Calculated properties

According to rev-vdW-DF2, CH2CCHC(CH2)O adsorbed on Mo(110) has a minimum adsorbate–surface C–Mo distance of 2.19 Å, a minimum adsorbate–surface O–Mo distance of 2.12 Å, a d_max(C-C) within the adsorbate of 1.50 Å and a r(C–O) within the adsorbate of 1.39 Å.